Within r2SCAN+rVV10, a Re monomer on W(110) is found to have a shortest interatomic distance to W at the equilibrium adsorption site (lowest in energy) of 2.41 angstrom, an adatom height at the lowest-energy site, relative to the outermost atom of the clean surface of 1.79 angstrom, a Bader charge at the lowest-energy site of -0.60 e and an absolute Hirshfeld spin moment of the adatom at its most stable site of 0.00 μB.
a single Ru adatom on one layer of pseudomorphic W on Ru(0001) was studied in r2SCAN+rVV10 (remark: the added element's arrangement is assumed), where its nearest W neighbor distance in the transition-state geometry of the most favorable hop equals 2.37 angstrom, its saddle-point height over the outermost atom of the clean surface, lowest-energy hopping path equals 1.84 angstrom, its q_Bader at the saddle point of the easiest hop equals -0.55 e and its abs(μ_spin) on the adatom (Hirshfeld, easiest-hop saddle) equals 0.00 μB.
Within rev-vdW-DF2, a single Mo atom adsorbed on the bare (001) surface of W2N in the tetragonal β-Mo2N structure (remark: the surface is metastable, as it has a lower form) is found to have a nearest W neighbor distance in the transition-state geometry of the most favorable hop of 2.34 angstrom, a saddle-point height over the outermost atom of the clean surface, lowest-energy hopping path of 1.55 angstrom, a q_Bader at the saddle point of the easiest hop of 0.12 e and an abs(μ_spin) on the adatom (Hirshfeld, easiest-hop saddle) of 0.00 μB.
Within r2SCAN+rVV10, a single Ru adatom on two layers of pseudomorphic W on Ta(110) (remark: the added element's arrangement is assumed) is found to have a shortest interatomic distance to W at the equilibrium adsorption site (lowest in energy) of 2.41 angstrom, an adatom height at the lowest-energy site, relative to the outermost atom of the clean surface of 1.72 angstrom, a Bader charge at the lowest-energy site of -0.69 e and an absolute Hirshfeld spin moment of the adatom at its most stable site of 0.00 μB.